DFT results

We ran r²SCAN+rVV10 on tetragonal AgAlSnSe₄ [I4̄] and found that its volume is 26.5 Å³ per atom.
When interstitial F in Cu2Al2TeS3 [C2] is calculated with the study of a defect (r²SCAN, against HSE06's band edges, with one trapped carrier's self-interaction removed), the formation energy of the defect with the Fermi level at mid-gap, under growth conditions that favour it is 1.31 eV and the interstitial formation energy at mid-gap (elemental reference) is -3.35 eV.
When triclinic Cu₇Cr₈VO₃₂ [P1̄] is calculated with r²SCAN+U (remark: the magnetic order is undecided), the magnetic moment per atom is 0.08 μ_B/atom.
We ran HSE06 on monoclinic Sn₅Se₆ [C2/m] and found that its calculated electronic band gap is 0.00 eV.